We ran vdW-DF-cx on Mn replacing Si in zinc silicate phase II (1/4 substitution) and found that its total magnetic moment per cell is 3 μ_B and its highest spin moment of any atom is 2.570 μ_B.